Formula & Case & Functional & Remark & Initial-state O 1s core-level binding energy shift relative to the O average in the defect-free film [eV] & Initial-state contribution to the O 1s binding energy shift, referenced to the same atom with no defect present [eV] \\
\hline
amorphous In-Ga-Zn-O (In:Ga:Zn = 2:1:3) & O atom (bonded to 3 In and 2 Zn; 2.63 Å from the defect) at interstitial H (charge -1; as H on metal; nearest metals Zn at 1.6 Å, Zn at 1.7 Å, In at 2.9 Å, In at 3.1 Å and Zn at 3.3 Å) & r²SCAN & not checked against measurements; a learned potential made the glass; usually not the lowest form at this charge; without the cell's charged background, about 0.2 eV higher per unit of positive charge; with the core hole its sign may differ & 0.17 & -0.21 \\
In$_{2}$O$_{3}$ (amorphous) & O atom (bonded to 3 In; 3.93 Å from the defect) at interstitial H (charge -1; as H on metal; nearest metals In at 1.9 Å, In at 2.0 Å, In at 2.9 Å, In at 3.0 Å and In at 3.2 Å) & r²SCAN & not checked against measurements; a learned potential made the glass; usually not the lowest form at this charge; without the cell's charged background, about 0.2 eV higher per unit of positive charge; with the core hole its sign may differ & -0.64 & -0.19 \\
amorphous In-Ga-Zn oxide (In:Ga:Zn = 5:1:6) & O atom (bonded to 1 In, 1 Ga and 2 Zn; 3.86 Å from the defect) at an O vacancy (charge +2; the missing O was bonded to 2 In and 2 Zn; nearest metals In at 2.2 Å, Zn at 2.2 Å, Zn at 2.2 Å, In at 2.3 Å and Zn at 3.6 Å) & r²SCAN & not checked against measurements; a learned potential made the glass; includes a lasting rearrangement of the glass; without the cell's charged background, about 0.2 eV higher per unit of positive charge; with the core hole its sign may differ & 0.15 & -0.17 \\
amorphous In-Ga-Zn-O (In:Ga:Zn = 3:1:1) & O atom (bonded to 1 In, 1 Ga and 1 Zn; 3.25 Å from the defect) at interstitial H (charge +1; as a hydroxyl; nearest metals Zn at 2.4 Å, Zn at 2.4 Å, In at 2.6 Å, Zn at 2.8 Å and Zn at 2.9 Å) & r²SCAN & not checked against measurements; a learned potential made the glass; without the cell's charged background, about 0.2 eV higher per unit of positive charge; with the core hole its sign may differ & 0.29 & 0.06 \\
amorphous InGaZnO4 & O atom (bonded to 3 In and 1 Zn; 2.42 Å from the defect) at an O vacancy (charge +2; the missing O was bonded to 2 In, 1 Ga and 1 Zn; nearest metals In at 2.3 Å, Zn at 2.4 Å, In at 2.5 Å, Ga at 2.8 Å and Zn at 3.3 Å) & r²SCAN & not checked against measurements; a learned potential made the glass; without the cell's charged background, about 0.2 eV higher per unit of positive charge; with the core hole its sign may differ & 0.80 & 0.55 \\
amorphous In-Ga-Zn-O (In:Ga:Zn = 1:3:6) & O atom (bonded to 2 Ga and 1 Zn; 2.98 Å from the defect) at an O vacancy (charge 0; the missing O was bonded to 1 Ga and 3 Zn; nearest metals Zn at 1.5 Å, Ga at 1.5 Å, Zn at 2.0 Å, Zn at 2.3 Å and Zn at 3.4 Å) & r²SCAN & not checked against measurements; a learned potential made the glass; with the core hole its sign may differ & 0.14 & -0.15 \\
amorphous In-Ga-Zn-O (In:Ga:Zn = 3:1:2) & O atom (bonded to 1 Ga and 3 Zn; 3.08 Å from the defect) at interstitial H (charge -1; as H on metal; nearest metals Zn at 1.7 Å, Ga at 1.8 Å, In at 2.6 Å, Ga at 3.2 Å and Zn at 3.2 Å) & r²SCAN & not checked against measurements; a learned potential made the glass; usually not the lowest form at this charge; without the cell's charged background, about 0.2 eV higher per unit of positive charge; with the core hole its sign may differ & -0.50 & -0.06 \\
amorphous In-Ga oxide (In:Ga = 3:1) & O atom (bonded to 3 In and 1 Ga; 2.98 Å from the defect) at an O vacancy (charge 0; the missing O was bonded to 1 In and 2 Ga; nearest metals Ga at 1.6 Å, Ga at 1.9 Å, In at 2.0 Å, Ga at 3.2 Å and In at 3.2 Å) & r²SCAN & not checked against measurements; a learned potential made the glass; with the core hole its sign may differ & -0.14 & 0.12 \\
amorphous In-Ga-Zn-O (In:Ga:Zn = 4:2:3) & O atom (bonded to 1 In, 1 Ga and 1 Zn; 3.53 Å from the defect) at an O vacancy (charge +2; the missing O was bonded to 2 In and 1 Ga; nearest metals In at 2.3 Å, In at 2.3 Å, Ga at 2.4 Å, Zn at 2.6 Å and Zn at 3.4 Å) & r²SCAN & not checked against measurements; a learned potential made the glass; without the cell's charged background, about 0.2 eV higher per unit of positive charge; with the core hole its sign may differ & 0.16 & 0.01 \\
amorphous In-Ga-Zn-O (In:Ga:Zn = 4:1:1) & O atom (bonded to 2 Ga and 1 Zn; 3.21 Å from the defect) at interstitial H (charge +1; as a hydroxyl; nearest metals Zn at 2.5 Å, In at 2.6 Å, Ga at 2.6 Å, In at 2.7 Å and In at 3.0 Å) & r²SCAN & not checked against measurements; a learned potential made the glass; without the cell's charged background, about 0.2 eV higher per unit of positive charge; with the core hole its sign may differ & -0.25 & -0.17 \\
amorphous In-Ga-Zn oxide (In:Ga:Zn = 1:1:2) & O atom (bonded to 1 In and 3 Zn; 2.85 Å from the defect) at an O vacancy holding one H (charge +1; as H on metal; the missing O was bonded to 2 Ga and 1 Zn; nearest metals Ga at 1.7 Å, Ga at 1.9 Å, Zn at 2.0 Å, In at 3.2 Å and Zn at 3.4 Å) & r²SCAN & not checked against measurements; a learned potential made the glass; without the cell's charged background, about 0.2 eV higher per unit of positive charge; with the core hole its sign may differ & 0.28 & 0.18 \\
indium zinc oxide (amorphous, 2 In per 1 Zn) & O atom (bonded to 3 In; 3.11 Å from the defect) at interstitial H (charge -1; as H on metal; nearest metals In at 1.9 Å, In at 2.1 Å, In at 3.6 Å, In at 3.7 Å and In at 3.8 Å) & r²SCAN & not checked against measurements; a learned potential made the glass; usually not the lowest form at this charge; without the cell's charged background, about 0.2 eV higher per unit of positive charge; with the core hole its sign may differ & -0.52 & 0.08 \\